FePd2Au (space group P4/mmm); DFT (r2SCAN); resistivity times mean free path along worst axis: 25.7 ×10⁻¹⁶ Ω m²
TaFr<sub>2</sub>Po<sub>3</sub>O<sub>12</sub> (space group R-3m, rhombohedral); DFT (r2SCAN); resistivity times mean free path along worst axis: 74.3 ×10⁻¹⁶ Ω m²